Simulation summary

crystal; space group; functional; result
monoclinic RbScTiO4; P21/m; r2SCAN+rVV10; "calculated density 3.76 g/cm3; energy above the lowest-energy combination of other phases 47 meV atom⁻¹; atomization energy per atom 6.30 eV/atom"
Fe2HfO4; I41/a; r²SCAN; "calculated density 7.98 g/cm3; energy above the lowest-energy combination of other phases 180 meV atom⁻¹; atomization energy per atom 6.13 eV/atom; DOS at the Fermi level 0.10 per eV per atom"